Computed values

Task: estimate the GGA-PBEsol result for Mo2WPd3AlGe2 in Pm.
Answer: formation energy -0.10 eV/atom